Calculated properties

InPt4(001) slab [Imma], 6.9 Å film by r²SCAN+D3(BJ)-ATM+SOC (remark: doubtful: it includes the strain energy of another functional's geometry) => specific surface energy 2.0 J/m2
GeLa6Te5(010) slab [C2/m], 20.2 Å film by HSE06 (remark: doubtful: it includes the strain energy of another functional's geometry) => specific surface energy 0.6 J/m2